1. tetragonal CsF4Fe (P4/mmm, no. 123): r²SCAN+U theoretical band gap 3.61 eV
2. Rb2Ba(O2)2 (Ibam): HSE06 theoretical least direct gap 4.49 eV
3. Fe12CuN4 (Im-3): r2SCAN formation energy 0.01 eV/atom
4. tetragonal Cl3CrNa4Se (P4/nmm, no. 129): r2SCAN net magnetic moment 0.00 μB/atom
5. BaGdTh2As4 (Imma): r²SCAN+rVV10 volume 28.6 Å³/atom
6. Cs2CaP2O7 (Cm): r2SCAN density 3.99 g/cm³, cohesive energy 5.22 eV/atom
7. rhombohedral HLiLu2O4 (R3m, no. 160): PBE0 volume 11.4 Å³/atom
8. orthorhombic Ca5O14Te3 (Cmce, no. 64): r2SCAN theoretical least direct gap 2.72 eV